Crystal	Symmetry	Case	Method	Remark	Result
Ti<sub>4</sub>Mo<sub>3</sub> intermetallic	Cm	under biaxial strain of +2% in the (010) plane	r²SCAN	-	maximum first-shell Mo–neighbour separation r<sub>max</sub> 3.440 Å; strain along the (010) plane normal -1.484 %
Ni<sub>3</sub>Zn intermetallic	I4/mmm	-	r2SCAN+rVV10	-	net magnetic moment μ 0.38 μB/atom
Co2 Hf2 In1 Ir2 Sn1	P-4m2	-	PBEsol	-	average volume per atom 15.9 Å³ per atom
tungsten arsenide (WAs)	Pnma	-	CHGNet 0.3.0 (machine-learned potential)	-	average volume per atom 16.7 Å³ per atom
Ni2Au	P-3m1	-	AM05	doubtful: it includes the strain energy of another functional's geometry	ΔE<sub>f</sub> 0.21 eV atom⁻¹
AgPbOBr	P4/nmm	at 1 GPa	DD-RSH-CAM	-	computed band gap 1.99 eV
As4 Ca1 Ni1 Pd1 Sr1	P1	-	vdW-DF-cx	-	density of states within about 0.4 eV of the Fermi energy 0.383 states/eV per atom
Ge6 Se5 Te1	C2/m	[010] axis strained uniaxially by +1%	r²SCAN	-	strain energy per atom 0.555 meV per atom; uniaxial stress (tension positive) 0.800 GPa
MnFeCo<sub>4</sub>Ga<sub>2</sub> intermetallic	R3m	under biaxial strain of +3.6% in the (11-20) plane	r²SCAN	-	net magnetic moment μ 1.29 μB/atom
Br1 Ca4 Cl1 H6	C2/m	[010] axis strained uniaxially by -3%	r²SCAN	doubtful	effective mass of electrons 0.66 mₑ
cobalt platinum nickel silicide (CoPtNi<sub>2</sub>Si<sub>4</sub>)	Pmm2	-	RPA@r2SCAN	doubtful: it includes the strain energy of another functional's geometry	ΔE<sub>f</sub> -0.37 eV atom⁻¹
H1 In1 S1	P-6m2	-	TM	-	density of states within about 0.2 eV of the Fermi energy 0.277 states/eV per atom; mean carrier speed at the Fermi energy 5.019 10⁵ m/s
Rh5Cu2	Immm	on the lattice of Co5Cu2	r²SCAN	-	mean distance to the closest neighbouring atom 2.454 Å; mean distance d<sub>avg</sub> of the 12 nearest atoms from the Rh site 2.497 Å
Mo<sub>2</sub>WPt<sub>6</sub>Cu<sub>3</sub> intermetallic	Cmmm	under biaxial strain of -2% in the (001) plane	r2SCAN+SOC	-	density of states within about 0.4 eV of the Fermi energy 0.515 states/eV per atom
PbHgZn2Te4	P3m1	-	r²SCAN	-	ΔE<sub>f</sub> -0.36 eV atom⁻¹
PdIn	Pm-3m	+2.4% biaxial strain in the (110) plane	GAM	-	reflectance at 589 nm 51.58 %; refractive index n (λ = 589 nm) 2.049; extinction coefficient k at 589 nm 2.762; refractive index n (λ = 193 nm) 1.158; extinction coefficient k at 193 nm 2.041